orthorhombic Fe₃Pt₃V₂ [C222] was studied in PBEsol (remark: doubtful: the cell and its end members may not have kept one structure), where its mixing energy relative to VPt₃ and VFe₃ in the I4/mmm structure equals -101.4 meV atom⁻¹.